compound & space group & method & remark & result \\
\hline
intermetallic Mo$_3$Ru$_2$Cu & #123 & PET-MAD-S 1.6 (machine-learned potential) & - & shear modulus (Hill average) 82.91 GPa; Young's modulus (Hill average) 221.1 GPa; elastic constant C11 372.4 GPa; elastic constant C12 113.8 GPa; elastic constant C13 189.6 GPa; elastic constant C33 267.4 GPa \\
CaSnSi₂O₇ & C2 & PBEsol & - & shear modulus (Hill average) 61.70 GPa; Young's modulus (Hill average) 161.5 GPa; Poisson's ratio (Hill average) 0.309; longitudinal speed of sound in a polycrystal 7.384 km/s; transverse speed of sound in a polycrystal 3.882 km/s \\
Ru$_2$Ge (ruthenium germanide) & #189 & PET-OMAD-S (machine-learned potential) & - & shear modulus (Hill average) 77.45 GPa; Young's modulus (Hill average) 209.4 GPa; elastic constant C11 338.4 GPa; elastic constant C12 226.1 GPa; elastic constant C13 175.8 GPa; elastic constant C33 306.0 GPa \\
ordered LiGaSe$_{0.5}$Te$_{1.5}$ & #5 & SevenNet-l3i5 (machine-learned potential) & - & shear modulus (Hill average) 12.20 GPa; Young's modulus (Hill average) 31.90 GPa; Poisson's ratio (Hill average) 0.307; longitudinal speed of sound in a polycrystal 3.158 km/s; transverse speed of sound in a polycrystal 1.667 km/s; elastic Debye temperature 180.4 K \\
Ca$_2$SnTe$_3$ (calcium tin telluride) & #164 & MACE-MPA-0 (machine-learned potential) & - & shear modulus (Hill average) 23.37 GPa; Young's modulus (Hill average) 57.85 GPa; elastic constant C11 64.78 GPa; elastic constant C12 17.72 GPa; elastic constant C13 25.96 GPa; elastic constant C33 62.46 GPa \\
AgGa3P2Se2 & P-4m2 & PET-OMAD-S (machine-learned potential) & - & shear modulus (Hill average) 29.68 GPa; Young's modulus (Hill average) 77.57 GPa; elastic constant C11 114.9 GPa; elastic constant C12 31.14 GPa; elastic constant C13 52.99 GPa; elastic constant C33 98.17 GPa \\
Pb$_2$AlTaO$_6$ (lead aluminum tantalum oxide) & #148 & MACE-MPA-0 (machine-learned potential) & - & shear modulus (Hill average) 80.37 GPa; Young's modulus (Hill average) 207.7 GPa; elastic constant C11 285.9 GPa; elastic constant C12 113.5 GPa; elastic constant C13 99.42 GPa; elastic constant C33 299.8 GPa \\
Ca2MgNBi & P4/mmm & r2SCAN & - & shear modulus (Hill average) 53.86 GPa; Young's modulus (Hill average) 126.7 GPa; highest zone-centre vibration of the computed cell 415.5 cm⁻¹; Poisson's ratio (Hill average) 0.176; longitudinal speed of sound in a polycrystal 5.178 km/s; transverse speed of sound in a polycrystal 3.247 km/s \\
RbTlInNbTe$_4$ & #23 & PET-OMat-S (machine-learned potential) & - & shear modulus (Hill average) 4.20 GPa; Young's modulus (Hill average) 11.42 GPa; Poisson's ratio (Hill average) 0.358; longitudinal speed of sound in a polycrystal 1.892 km/s; transverse speed of sound in a polycrystal 0.889 km/s; elastic Debye temperature 87.61 K \\
Ba2AuP & R-3m & PBEsol & - & shear modulus (Hill average) 14.88 GPa; Young's modulus (Hill average) 38.29 GPa; elastic constant C11 52.97 GPa; elastic constant C12 17.57 GPa; elastic constant C13 24.14 GPa \\
ordered Cd$_{0.4}$Zn$_{0.6}$S$_{0.4}$Se$_{0.6}$ & #160 & PET-OMAD-S (machine-learned potential) & - & shear modulus (Hill average) 22.85 GPa; Young's modulus (Hill average) 60.91 GPa; elastic constant C11 94.30 GPa; elastic constant C12 43.71 GPa; elastic constant C13 40.01 GPa; elastic constant C33 111.6 GPa \\
intermetallic Zr$_4$TiGa & #123 & MACE-MPA-0 (machine-learned potential) & doubtful: it relaxed to a cell whose proportions differ from the given one's by over 8% & shear modulus (Hill average) 25.56 GPa; Young's modulus (Hill average) 70.85 GPa; elastic constant C11 134.3 GPa; elastic constant C12 72.70 GPa; elastic constant C13 102.0 GPa; elastic constant C33 114.1 GPa \\